Relaxed structures from a DFT study of an O vacancy near the interface of amorphous SiO2 on β-Ga2O3(010)

They can include metastable forms and reference structures, such as a clean host or a free molecule. Learned potentials proposed many of the starting structures, and made any amorphous part.

A periodic cell (Ga64O175Si40), relaxed in r2SCAN:
279
Lattice="12.2476 0 0 -2.7362 11.2917 0 0 0 24.9266" pbc="T T T"
O 1.237 3.113 0.164
O 8.712 5.105 0.327
O 9.921 2.709 0.447
Ga 9.802 6.685 0.439
Ga 6.734 5.181 0.514
Ga 4.096 0.933 0.645
Ga 0.217 4.545 0.605
O 7.777 10.516 0.551
O 5.272 4.221 0.69
O 6.11 1.315 0.796
O 4.594 7.054 0.794
O 8.418 8.043 0.762
O 3.915 9.595 0.798
O 1.107 6.121 0.88
O 2.189 0.637 0.958
O 0.549 8.812 1.022
Ga 5.516 10.335 0.994
Ga -2.196 11.182 0.953
Ga 2.869 6.436 1.205
O -1.515 6.807 2.039
O -0.035 1.174 2.247
Ga 4.45 3.84 2.199
O -0.752 4.132 2.166
Ga 0.391 7.448 2.228
Ga 2.856 9.543 2.244
O -2.233 9.777 2.191
O 3.752 2.146 2.262
O 6.93 5.926 2.275
O 6.323 8.949 2.334
Ga 7.063 1.527 2.397
Ga 1.851 1.79 2.364
O 7.807 3.218 2.354
Ga 9.723 3.389 2.368
Ga 5.651 7.225 2.413
O 1.763 10.968 2.363
O 8.332 0.18 2.496
O 3.16 5.145 2.473
O 2.421 7.707 2.527
Ga 8.269 9.079 2.477
Ga 11.218 0.878 3.735
Ga 0.256 4.305 3.717
Ga 7.223 4.572 3.724
O 9.218 4.812 3.717
Ga 9.859 6.559 3.691
Ga -1.102 9.934 3.705
O 2.252 0.402 3.832
O 9.989 2.237 3.799
O 1.51 2.977 3.764
O 5.406 3.994 3.792
O 0.854 6.053 3.839
O 0.031 8.506 3.8
O 3.942 9.639 3.845
Ga 4.276 0.662 3.898
O 6.089 1.303 3.925
O 4.72 6.937 3.936
O 8.579 7.875 3.85
O 7.805 10.43 3.861
Ga 2.862 6.333 3.993
Ga 5.767 10.222 3.95
Ga 1.772 1.702 5.249
O -0.748 4.043 5.238
O -0.059 1.091 5.293
O 3.735 1.981 5.287
O 7.726 3.168 5.324
Ga 9.683 3.409 5.32
Ga 4.376 3.731 5.298
O 6.998 5.685 5.331
O -1.472 6.714 5.288
O -2.062 9.688 5.302
O 3.162 5.11 5.425
Ga 5.783 7.051 5.441
Ga 0.356 7.355 5.358
O 2.349 7.617 5.425
O 6.332 8.838 5.379
Ga 8.346 9.081 5.394
Ga 2.978 9.379 5.379
O 1.712 10.711 5.425
O 8.302 0.063 5.47
Ga 7.083 1.431 5.458
O 1.543 2.937 6.689
Ga 0.271 4.25 6.739
O 2.267 0.336 6.838
Ga 11.198 0.829 6.814
O 9.94 2.154 6.769
O 5.377 3.858 6.85
Ga 7.208 4.451 6.827
O 9.178 4.698 6.8
Ga 9.764 6.478 6.819
O 8.53 7.842 6.846
O 0.92 5.968 6.88
O 0.109 8.438 6.938
O 3.964 9.532 6.942
Ga -1.054 9.851 6.861
Ga 5.803 10.139 6.946
O 7.804 10.384 6.855
Ga 4.222 0.53 6.983
O 6.031 1.138 6.95
Ga 2.928 6.25 6.97
O 4.789 6.848 6.973
Ga 1.761 1.783 8.133
O -0.736 3.909 8.226
O 0.031 1.036 8.303
O 3.665 1.884 8.331
O 7.691 3.003 8.309
Ga 9.681 3.264 8.277
O -1.452 6.512 8.349
O -2.121 9.673 8.324
Ga 4.401 3.608 8.402
O 3.254 5.038 8.444
O 7.007 5.593 8.436
Ga 0.395 7.159 8.442
O 2.37 7.537 8.444
Ga 8.293 9.073 8.374
Ga 6.973 1.286 8.519
Ga 5.798 6.982 8.522
O 6.364 8.766 8.475
Ga 3.015 9.285 8.505
O 5.527 11.277 8.482
O 1.686 10.594 8.562
O 1.464 2.885 9.638
Ga 0.191 4.205 9.748
O 9.243 4.514 9.699
O 10.112 2.098 9.796
O 8.919 7.93 9.794
O 7.83 10.458 9.76
Ga 11.343 0.783 9.874
O 5.487 3.656 9.914
Ga 7.284 4.303 9.863
O 1.019 5.8 9.89
Ga 9.705 6.289 9.864
O 5.933 1.009 10.043
Ga 2.957 6.12 10.018
O 4.796 6.903 10.042
Ga -1.69 8.983 9.963
O 4.051 9.523 10.023
Ga 5.95 10.123 9.975
O -0.214 7.952 10.104
Ga 4.118 0.224 10.21
O -0.533 10.812 10.351
O 3.481 1.774 11.162
O 7.839 3.065 11.205
Ga 1.737 2.277 11.33
Ga 9.726 3.186 11.268
O 2.408 7.453 11.337
O 0.335 0.966 11.414
O -0.671 3.867 11.366
O 3.808 4.971 11.41
Ga 6.966 1.516 11.493
Ga 4.498 3.284 11.484
O 7.103 5.68 11.461
O 8.096 0.114 11.581
Ga 3.156 9.083 11.588
O 9.844 9.625 11.648
O 9.765 6.031 11.679
Ga 5.296 6.179 11.653
Ga 0.58 7.187 11.686
Si -1.452 10.933 11.692
O 6.523 9.297 11.813
O 1.782 10.41 11.845
O 1.667 3.562 12.528
Si 8.387 6.085 12.521
O 5.623 2.1 12.643
O 0.086 8.591 12.746
Si 5.511 10.227 12.732
O 9.877 2.18 12.773
Si 0.226 4.26 12.768
O 0.3 5.834 12.849
Ga 8.283 9.227 12.753
O 4.124 9.512 13.036
O -0.528 11.132 12.994
Si 0.693 10.008 13.078
O 8.14 7.496 13.196
O 4.905 6.699 13.318
O 8.502 4.938 13.666
O 4.809 4.085 13.757
O -0.44 3.473 14.008
O 6.14 10.842 14.08
Si 10.61 2.392 14.181
Si 5.641 2.747 14.159
Si 4.546 5.588 14.414
Si 7.712 10.722 14.548
O 7.135 2.967 14.635
O 1.282 10.024 14.574
O 11.078 0.921 14.734
O 3.004 5.562 14.92
Si 8.345 3.993 14.964
O 4.899 1.867 15.27
O 9.623 3.078 15.27
O 5.633 5.687 15.589
O 1.329 7.531 15.69
Si 1.392 9.147 15.934
O 7.704 9.903 15.947
Si 2.302 6.309 16.176
O 7.999 4.827 16.297
O 7.426 7.35 16.572
O 5.303 8.927 16.612
O 2.822 9.5 16.591
Si 6.817 5.866 16.66
Si 4.601 2.049 16.853
O 3.563 6.987 16.936
Si 6.891 8.842 16.852
O 3.088 1.53 17.037
O 0.267 9.597 17.008
O 1.552 5.249 17.167
O 4.734 3.613 17.287
Si 3.907 8.529 17.284
O 5.606 1.217 17.822
O 6.245 5.547 18.149
O 0.824 1.962 18.334
O 10.535 2.28 18.409
O 7.047 9.132 18.415
Si 2.342 1.458 18.466
O 7.977 2.061 18.497
O 8.769 11.09 18.451
Si 0.06 9.758 18.608
Si 5.286 4.349 18.65
Si 1.05 5.505 18.708
O -0.557 5.404 18.808
Si 11.727 1.332 18.931
O 3.765 8.587 18.903
O 1.539 7.021 18.967
O -1.098 8.722 19.027
O -0.419 11.241 18.996
Si 6.499 1.74 19.084
Si 9.234 2.752 19.241
O 9.329 4.359 19.404
Si 7.885 10.079 19.376
O 3.135 2.414 19.487
O 1.399 9.509 19.485
O 6.005 3.214 19.557
O 4.105 4.875 19.618
Si 2.365 8.218 19.655
O 1.614 4.514 19.871
Si 10.508 5.349 19.911
O 9.804 6.777 20.094
Si 10.184 8.326 20.242
O 6.415 0.701 20.314
Si 3.029 3.829 20.276
O 8.828 9.162 20.281
O 6.916 10.903 20.368
O 11.648 1.268 20.568
O 9.226 2.168 20.753
Si 10.159 0.924 21.203
O 2.604 7.767 21.174
O -1.052 4.978 21.349
O -1.354 8.661 21.657
Si 5.738 0.38 21.763
O 4.244 0.98 21.779
O 3.298 3.476 21.834
O 3.153 10.094 22.077
Si 2.823 8.588 22.544
O 10.064 0.672 22.744
Si 3.467 2.068 22.724
O -0.19 2.995 22.848
Si 11.093 4.286 22.788
O 6.575 1.136 22.921
O 1.935 1.529 22.924
O 9.531 3.836 22.949
Si -1.884 8.728 23.167
O 4.092 7.815 23.252
O 8.807 9.296 23.326
O 1.501 8.439 23.466
Si 0.789 2.157 23.835
O 10.31 7.258 23.773
O 6.406 6.375 24.048
O -0.9 9.699 24.013
O 4.107 2.234 24.166
O -0.91 5.046 24.208
O 7.501 3.072 24.342
Si 5.294 7.503 24.251
O -0.129 0.922 24.449
Si 7.027 1.503 24.387
Si 8.981 3.694 24.435
O 6.22 8.901 24.377
O 1.522 10.798 24.44
Ga 10.221 0.945 24.492
Si 0.691 9.455 24.493
Si 7.84 9.114 24.585
O 8.351 0.58 24.774

A periodic cell (Ga64O175Si40), relaxed in r2SCAN:
279
Lattice="12.2476 0 0 -2.7362 11.2917 0 0 0 24.9266" pbc="T T T"
O 1.211 3.086 0.131
O 9.941 2.712 0.432
O 8.762 5.125 0.375
Ga 9.783 6.728 0.48
O 7.63 10.502 0.524
Ga 0.211 4.522 0.595
Ga 6.728 5.077 0.556
Ga 4.099 0.902 0.688
O 6.105 1.348 0.829
O 5.229 4.183 0.795
O 4.588 7.031 0.812
O 8.402 8.061 0.779
O 3.966 9.616 0.79
O 1.113 6.087 0.893
O 2.2 0.656 1.019
O 0.583 8.765 0.966
Ga 5.558 10.378 0.977
Ga -2.178 11.207 1.004
Ga 2.873 6.392 1.23
O -1.509 6.819 2.059
O -0.739 4.124 2.183
Ga 0.403 7.446 2.223
Ga 2.875 9.534 2.214
O -2.244 9.783 2.2
O -0.026 1.179 2.303
Ga 4.439 3.824 2.324
O 6.925 5.893 2.301
Ga 7.076 1.535 2.415
O 3.76 2.118 2.376
O 7.814 3.228 2.38
Ga 9.732 3.399 2.39
Ga 5.654 7.205 2.419
O 6.32 8.935 2.358
O 1.764 10.953 2.357
O 8.347 0.195 2.496
Ga 1.858 1.769 2.467
O 3.13 5.118 2.525
O 2.425 7.701 2.521
Ga 8.256 9.077 2.49
O 9.23 4.817 3.746
Ga 9.863 6.564 3.706
Ga -1.105 9.936 3.731
Ga 11.213 0.888 3.785
O 9.993 2.253 3.832
Ga 0.258 4.304 3.753
Ga 7.221 4.57 3.778
O 0.84 6.058 3.846
O 0.025 8.509 3.792
O 3.932 9.64 3.831
O 2.247 0.402 3.898
Ga 4.274 0.675 3.891
O 6.09 1.308 3.929
O 1.508 2.969 3.853
O 5.394 3.992 3.91
O 4.707 6.922 3.94
O 8.584 7.881 3.86
Ga 5.755 10.21 3.931
O 7.806 10.433 3.872
Ga 2.848 6.324 4.019
O -0.721 4.041 5.293
O -1.482 6.728 5.305
O -2.072 9.704 5.324
O 8.311 0.064 5.446
O -0.075 1.089 5.352
Ga 7.103 1.443 5.447
Ga 1.755 1.703 5.362
O 3.737 1.976 5.393
O 7.727 3.19 5.352
Ga 9.697 3.435 5.356
Ga 4.368 3.742 5.437
O 7.001 5.702 5.363
Ga 0.342 7.354 5.364
O 2.326 7.621 5.424
O 6.318 8.834 5.371
Ga 8.333 9.1 5.388
Ga 2.947 9.387 5.354
O 1.699 10.733 5.405
O 3.114 5.095 5.463
Ga 5.756 7.045 5.452
O 9.934 2.184 6.813
O 1.521 2.872 6.849
Ga 0.3 4.235 6.809
O 9.201 4.71 6.823
Ga 9.742 6.489 6.826
O 8.542 7.877 6.839
O 2.253 0.349 6.913
Ga 4.226 0.601 6.939
Ga 11.169 0.845 6.871
O 6.043 1.189 6.931
Ga 7.196 4.474 6.874
O 0.868 5.992 6.896
O 0.095 8.473 6.927
O 3.916 9.546 6.919
Ga -1.091 9.863 6.894
Ga 5.771 10.111 6.899
O 7.806 10.384 6.879
O 5.344 3.904 6.996
Ga 2.879 6.253 6.992
O 4.745 6.835 6.97
Ga 1.74 1.669 8.318
O 7.706 3.067 8.334
Ga 9.717 3.313 8.321
O -0.699 3.933 8.312
Ga 8.298 9.064 8.348
O 8.265 0.026 8.403
O -0.053 0.964 8.397
O 7.072 5.659 8.399
O -1.523 6.612 8.382
O 2.303 7.571 8.441
O 6.284 8.795 8.38
O -2.098 9.606 8.426
Ga 7.005 1.355 8.486
O 3.715 1.96 8.5
O 3.105 5.056 8.486
Ga 5.79 6.98 8.507
Ga 0.31 7.228 8.45
Ga 2.899 9.338 8.455
O 1.666 10.707 8.499
Ga 4.402 3.751 8.628
O 10.055 2.068 9.815
Ga 0.258 4.153 9.845
O 9.3 4.546 9.763
O 8.481 7.767 9.755
Ga 5.746 10.105 9.824
O 1.394 2.719 9.853
Ga 7.342 4.342 9.889
O 0.857 5.879 9.932
Ga 9.701 6.372 9.89
O 7.766 10.328 9.86
O 2.2 0.14 10.022
Ga 4.143 0.632 10.017
Ga 11.225 0.71 9.957
O 5.971 1.172 10.01
Ga 2.849 6.285 9.992
O 4.75 6.865 10
O 3.878 9.599 9.984
Ga -1.182 9.673 10.033
O 5.491 4.094 10.096
O -0.163 8.183 10.065
O 7.833 3.061 11.231
Ga 1.691 1.567 11.316
Ga 9.705 3.157 11.29
O 2.328 7.559 11.342
Ga 8.057 8.685 11.299
O 8.161 0.086 11.442
O 3.541 1.816 11.445
O -0.684 3.814 11.426
O 3.445 5.053 11.355
Ga 5.286 5.722 11.361
O 7.235 5.685 11.414
O 6.227 9.056 11.43
Ga 6.971 1.509 11.543
O 9.779 9.56 11.498
O -0.032 0.791 11.647
Ga 3.007 9.218 11.603
O 9.853 6.196 11.698
Ga 0.527 7.147 11.666
O 1.515 10.368 11.818
Ga 3.401 3.483 12.164
Si 8.423 6.214 12.498
Si 5.568 10.12 12.511
O 1.6 3.133 12.561
Si -2.453 10.738 12.652
Si 0.266 4.121 12.774
O 0.58 5.666 12.774
O -0.12 8.472 12.755
O 9.814 2.23 12.852
O 8.09 7.741 12.869
O 5.878 1.478 12.96
O 4.144 9.589 12.977
Si 0.448 9.934 13.009
O -0.856 11.013 12.968
O 5.089 6.258 13.113
O 6.626 10.541 13.634
O 4.593 3.726 13.681
O 8.597 5.242 13.781
Si 5.73 2.514 14.14
O -0.438 3.475 14.069
Si 10.548 2.467 14.25
Si 4.564 5.362 14.302
O 7.093 3.26 14.449
Si 8.037 10.76 14.395
O 1.057 9.993 14.508
O 3.023 5.509 14.804
O 10.983 1.01 14.858
Si 8.325 4.164 14.955
O 9.566 3.207 15.295
O 5.121 1.822 15.439
O 5.569 5.396 15.538
O 1.357 7.516 15.612
O 7.914 9.784 15.683
Si 1.337 9.139 15.851
Si 2.393 6.336 16.066
O 7.171 7.338 16.322
O 7.959 4.874 16.352
O 5.329 9.199 16.434
O 2.791 9.568 16.417
Si 6.694 5.837 16.612
Si 6.911 8.895 16.613
O 3.689 7.104 16.687
Si 4.7 2.022 16.97
O 0.262 9.536 16.996
O 3.183 1.488 17.076
O 1.707 5.29 17.126
Si 3.951 8.663 17.079
O 4.764 3.581 17.414
O 5.664 1.194 17.97
O 6.176 5.615 18.136
O 7.154 9.142 18.174
O 0.911 1.948 18.339
O 10.626 2.196 18.382
O 8.9 11.036 18.369
Si 2.42 1.426 18.497
O 8.065 2.007 18.53
Si 0.104 9.726 18.597
Si 5.349 4.356 18.73
Si 1.177 5.521 18.666
O 3.836 8.664 18.707
O -0.435 5.427 18.775
Si 11.828 1.263 18.904
O 1.695 7.023 18.936
O -0.385 11.202 19.004
O -1.017 8.671 19.057
Si 6.599 1.754 19.172
Si 9.347 2.697 19.227
Si 7.953 10.024 19.23
O 9.458 4.304 19.341
O 1.483 9.524 19.419
O 3.204 2.375 19.534
O 6.167 3.265 19.603
Si 2.499 8.272 19.557
O 4.191 4.842 19.74
O 1.698 4.501 19.826
Si 10.622 5.299 19.868
O 9.89 6.706 20.093
O 8.818 9.044 20.148
Si 10.209 8.269 20.224
O 6.985 10.857 20.226
Si 3.075 3.794 20.317
O 6.497 0.736 20.413
O 11.744 1.147 20.538
O 9.366 2.128 20.747
O 2.795 7.888 21.083
Si 10.24 0.822 21.15
O -0.973 4.871 21.305
O -1.403 8.648 21.657
Si 5.778 0.411 21.836
O 4.256 0.945 21.822
O 3.272 3.433 21.882
O 3.277 10.145 22.193
Si 2.9 8.61 22.523
O 10.098 0.515 22.687
Si 3.453 2.022 22.767
O -0.266 2.86 22.84
Si 11.105 4.215 22.756
O 1.923 1.467 22.945
O 9.517 3.844 22.944
O 6.549 1.279 22.957
Si -1.877 8.721 23.183
O 4.083 7.738 23.263
O 1.525 8.464 23.371
O 8.82 9.292 23.357
Si 0.765 2.101 23.839
O 10.34 7.26 23.817
O -0.866 9.7 23.98
O -0.85 5.005 24.14
O 6.381 6.256 24.08
O 4.075 2.208 24.215
Si 5.296 7.417 24.252
O 6.222 8.803 24.309
Ga 10.201 0.936 24.422
Si 7.012 1.589 24.427
O 7.495 3.169 24.423
Si 0.721 9.437 24.449
O -0.146 0.863 24.482
Si 9.017 3.735 24.453
O 1.541 10.788 24.454
Si 7.805 9.096 24.573
O 8.335 0.652 24.751

A periodic cell (Ga64O175Si40, charge +1, net moment 1 μB), relaxed in r2SCAN:
279
Lattice="12.2476 0 0 -2.7362 11.2917 0 0 0 24.9266" pbc="T T T"
O 1.212 3.127 0.175
Ga 6.669 4.973 0.433
O 8.754 5.161 0.352
O 9.936 2.717 0.461
Ga 9.804 6.733 0.454
O 7.596 10.489 0.497
Ga 0.183 4.551 0.628
O 5.038 4.147 0.653
O 4.562 7.023 0.772
O 8.401 8.049 0.762
O 3.956 9.65 0.788
Ga 4.125 0.857 0.855
O 6.1 1.38 0.872
O 1.08 6.132 0.861
O 2.204 0.679 1.028
O 0.619 8.841 0.965
Ga 5.573 10.367 0.995
Ga -2.16 11.194 0.999
Ga 2.842 6.415 1.201
O -1.496 6.828 2.042
O -0.743 4.124 2.208
O 6.768 5.742 2.185
Ga 0.392 7.487 2.201
Ga 2.897 9.521 2.239
O -2.243 9.768 2.187
O -0.034 1.155 2.307
Ga 4.389 3.815 2.315
O 6.316 8.898 2.333
O 3.75 2.107 2.385
O 7.799 3.196 2.382
Ga 9.727 3.392 2.407
Ga 5.638 7.174 2.377
O 1.785 10.951 2.402
O 8.352 0.163 2.521
Ga 7.089 1.5 2.471
Ga 1.829 1.756 2.498
O 3.121 5.13 2.483
O 2.416 7.704 2.509
Ga 8.256 9.057 2.481
O 9.204 4.817 3.707
Ga 9.872 6.551 3.689
Ga -1.12 9.923 3.739
Ga 11.201 0.867 3.793
O 9.985 2.238 3.838
Ga 0.258 4.3 3.776
Ga 7.207 4.521 3.769
O 0.848 6.051 3.839
O 8.565 7.844 3.835
O 0.025 8.509 3.784
O 3.93 9.624 3.848
O 2.246 0.386 3.904
O 1.51 2.963 3.87
O 5.369 3.956 3.871
O 4.704 6.907 3.909
O 7.803 10.406 3.86
Ga 4.272 0.65 3.966
O 6.086 1.28 3.968
Ga 2.842 6.32 4.013
Ga 5.758 10.178 3.958
O 7.721 3.168 5.34
O -0.732 4.026 5.302
O 6.975 5.669 5.327
O -1.483 6.712 5.289
O -2.084 9.68 5.321
O -0.082 1.069 5.354
Ga 1.748 1.683 5.389
O 3.729 1.959 5.398
Ga 9.693 3.407 5.375
Ga 4.362 3.723 5.43
O 3.12 5.084 5.443
Ga 5.743 7.023 5.434
Ga 0.343 7.334 5.364
O 2.326 7.608 5.415
O 6.315 8.811 5.359
Ga 8.325 9.07 5.387
Ga 2.946 9.37 5.38
O 1.693 10.71 5.444
O 8.313 0.043 5.461
Ga 7.104 1.42 5.489
O 9.927 2.162 6.821
Ga 0.294 4.216 6.822
O 9.189 4.695 6.807
Ga 9.744 6.47 6.818
O 8.536 7.852 6.831
O 2.246 0.329 6.916
Ga 11.166 0.824 6.881
O 1.515 2.853 6.863
Ga 7.188 4.461 6.872
O 0.868 5.972 6.882
O 0.089 8.453 6.919
O 3.918 9.53 6.934
Ga -1.098 9.842 6.895
Ga 5.771 10.097 6.922
O 7.803 10.362 6.873
Ga 4.22 0.58 6.997
O 6.038 1.165 6.961
O 5.34 3.883 6.982
Ga 2.878 6.23 6.991
O 4.74 6.82 6.954
Ga 1.74 1.645 8.343
O 7.7 3.053 8.329
Ga 9.709 3.291 8.333
O -0.712 3.919 8.317
Ga 8.294 9.045 8.349
O 8.266 0.019 8.416
O -0.059 0.949 8.404
O 7.066 5.65 8.384
O -1.525 6.596 8.372
O 2.3 7.553 8.431
O 6.282 8.781 8.378
O -2.104 9.588 8.423
Ga 6.999 1.342 8.519
O 3.713 1.933 8.505
O 3.106 5.036 8.477
Ga 5.781 6.966 8.499
Ga 0.308 7.211 8.452
Ga 2.9 9.316 8.471
O 1.658 10.676 8.531
Ga 4.398 3.725 8.626
O 10.048 2.058 9.824
Ga 0.249 4.143 9.85
O 9.29 4.538 9.757
O 8.478 7.756 9.755
Ga 5.75 10.098 9.839
O 1.387 2.711 9.86
Ga 7.337 4.335 9.89
O 0.857 5.867 9.919
Ga 9.701 6.362 9.886
O 7.763 10.316 9.856
O 2.188 0.134 10.024
Ga 11.218 0.699 9.966
O 5.962 1.155 10.037
Ga 2.844 6.267 9.989
O 4.743 6.852 9.991
O 3.887 9.586 9.99
Ga -1.193 9.663 10.036
Ga 4.143 0.582 10.081
O 5.488 4.085 10.084
O -0.178 8.168 10.063
O 7.827 3.051 11.228
Ga 1.679 1.569 11.33
Ga 9.698 3.151 11.299
O 2.322 7.559 11.328
Ga 8.056 8.673 11.304
O -0.696 3.814 11.428
O 3.444 5.042 11.35
Ga 5.281 5.716 11.361
O 7.229 5.676 11.411
O 6.228 9.053 11.44
O 8.157 0.081 11.457
O 3.527 1.814 11.461
O 9.774 9.557 11.502
O -0.044 0.789 11.649
Ga 6.965 1.504 11.569
Ga 3.016 9.207 11.606
O 9.85 6.187 11.692
Ga 0.522 7.154 11.665
O 1.523 10.387 11.79
Ga 3.389 3.483 12.181
Si 8.421 6.203 12.496
Si 5.57 10.116 12.525
O 1.585 3.138 12.568
O -0.105 8.496 12.746
Si -2.456 10.738 12.654
Si 0.252 4.129 12.777
O 0.571 5.675 12.768
O 9.803 2.23 12.862
O 8.088 7.729 12.87
O 5.863 1.487 12.98
O 4.142 9.583 12.986
Si 0.454 9.959 12.997
O -0.856 11.028 12.953
O 5.078 6.263 13.107
O 6.629 10.534 13.647
O 4.577 3.738 13.698
O 8.601 5.23 13.776
O -0.456 3.494 14.073
Si 5.716 2.528 14.157
Si 10.54 2.474 14.257
Si 4.556 5.382 14.308
Si 8.042 10.77 14.401
O 7.079 3.273 14.461
O 1.072 10.028 14.491
O 3.018 5.543 14.817
O 10.991 1.02 14.858
Si 8.32 4.168 14.961
O 9.554 3.202 15.307
O 5.109 1.846 15.464
O 5.566 5.423 15.541
O 1.358 7.562 15.624
O 7.935 9.804 15.696
Si 1.347 9.189 15.846
Si 2.394 6.38 16.076
O 7.177 7.363 16.315
O 7.959 4.894 16.352
O 5.347 9.238 16.447
O 2.805 9.613 16.407
Si 6.699 5.865 16.606
Si 6.927 8.918 16.621
O 3.693 7.147 16.693
Si 4.693 2.067 16.991
O 0.273 9.608 16.987
O 3.17 1.558 17.113
O 1.707 5.343 17.147
Si 3.96 8.707 17.075
O 4.767 3.626 17.434
O 5.649 1.238 18.002
O 6.19 5.657 18.138
O 7.184 9.155 18.184
O 0.902 2.015 18.379
O 10.62 2.258 18.398
O 8.89 11.094 18.375
Si 2.409 1.489 18.531
O 8.056 2.073 18.528
Si 0.105 9.792 18.587
Si 5.359 4.41 18.739
Si 1.172 5.586 18.681
O 3.837 8.718 18.704
O -0.437 5.47 18.805
Si 11.816 1.317 18.919
O 1.677 7.094 18.943
O -0.396 11.258 19.021
O -1.002 8.722 19.054
Si 6.599 1.813 19.182
Si 9.337 2.752 19.238
Si 7.96 10.063 19.233
O 9.448 4.358 19.375
O 1.488 9.603 19.408
Si 2.493 8.344 19.543
O 3.185 2.43 19.591
O 6.161 3.316 19.629
O 4.201 4.905 19.749
O 1.703 4.584 19.857
Si 10.618 5.348 19.895
O 9.912 6.765 20.135
Si -2.015 8.331 20.23
O 8.844 9.11 20.165
O 6.976 10.885 20.229
Si 3.08 3.874 20.326
O 6.517 0.801 20.436
O 11.727 1.19 20.555
O 9.344 2.157 20.75
O 2.783 7.975 21.076
Si 10.22 0.852 21.15
O -0.992 4.899 21.339
O -1.37 8.723 21.663
Si 5.819 0.482 21.859
O 4.298 1.043 21.875
O 3.294 3.535 21.913
O 3.298 10.219 22.229
Si 2.898 8.68 22.515
O 10.082 0.546 22.692
Si 3.479 2.132 22.763
Si 11.088 4.213 22.77
O -0.226 2.896 22.86
O 6.575 1.354 22.992
O 1.989 1.543 23.029
O 9.508 3.788 22.954
O 4.051 7.767 23.249
Si -1.857 8.771 23.183
O 1.518 8.572 23.364
O 8.826 9.301 23.355
O 10.417 7.314 23.827
Si 0.776 2.139 23.885
O 6.29 6.174 24.004
O -0.878 9.78 24
O -0.931 4.983 24.188
Si 5.27 7.391 24.207
O 4.148 2.277 24.265
O 6.232 8.743 24.271
Ga 10.203 0.941 24.425
Si 0.713 9.521 24.447
O -0.136 0.883 24.492
Si 7.021 1.613 24.476
O 7.479 3.225 24.494
Si 9.045 3.761 24.479
O 1.521 10.904 24.45
Si 7.799 9.079 24.556
O 8.334 0.683 24.792
